ReTa₃S₄Te₄ (Pm) by r2SCAN+rVV10 (remark: doubtful: it includes the strain energy of another functional's geometry) → heat of formation -0.7 eV per atom
Ta$_6$CN$_5$ (Amm2) by MACE-MPA-0 (machine-learned potential) → heat of formation -0.9 eV per atom
TaSnS3Se (Pm) by rev-vdW-DF2 → heat of formation -0.7 eV per atom
wurtzite gallium arsenide (P6$_3$mc) by LDA (remark: doubtful: it includes the strain energy of another functional's geometry) → heat of formation -0.3 eV per atom; vs lab value: GaAs (F-43m): formation enthalpy = -71 kJ/mol (298 K)
ordered Sn$_{0.5}$Si$_{0.5}$O$_2$ (P2) by WC (remark: doubtful: it includes the strain energy of another functional's geometry) → heat of formation -2.1 eV per atom
TiTaAl4 (Amm2) by PBE (remark: doubtful: it includes the strain energy of another functional's geometry) → heat of formation -0.3 eV per atom
Pt-Au compound Pt$_5$Au$_3$ (I4/mmm) by PET-OMAD-S (machine-learned potential) → heat of formation 0.1 eV per atom
Y$_2$BiNbO$_7$ (yttrium bismuth niobium oxide) (Imma) by PW91 → heat of formation -2.9 eV per atom
KAgAlF$_5$ (potassium silver aluminum fluoride) (Pmmm) by PBE → heat of formation -2.7 eV per atom
ordered SrTe$_{0.75}$S$_{0.25}$ (Pm-3m) by PBEsol → heat of formation -1.8 eV per atom
SnBiSbTe$_4$ (R3m) by PBE+rVV10L → heat of formation -0.2 eV per atom
ordered InSe$_{0.5}$S$_{0.5}$ (P6$_3$mc) by r2SCAN+D3(BJ) (remark: doubtful: it includes the strain energy of another functional's geometry) → heat of formation -0.7 eV per atom
Sc-Ta-Ga-Al compound ScTaGaAl (Pmm2) by MACE-MPA-0 (machine-learned potential) → heat of formation -0.3 eV per atom
Hf-Pt-Ni-Sn compound Hf$_2$PtNiSn$_2$ (R3m) by PET-OMat-S (machine-learned potential) → heat of formation -0.8 eV per atom
cadmium oxide (Fm-3m) by SevenNet-l3i5 (machine-learned potential) → heat of formation -1.0 eV per atom; vs lab value: formation enthalpy = -258.2 kJ/mol (fcc, 298 K)
Ti-Ta-Al compound Ti$_3$TaAl$_8$ (Cm) by PBEsol → heat of formation -0.4 eV per atom